Calculated properties

formula	method	Bader net charge Q_ads [e]	ΔΦ upon adsorption (1 adsorbate per 1.24 nm²) [eV]	highest unscaled harmonic adsorbate frequency ω_max [cm⁻¹]
W(CH3C(CH2)(CH3)N) adsorbed on Si-terminated tetragonal WSi2(112)	rev-vdW-DF2	-0.42	-0.29	3021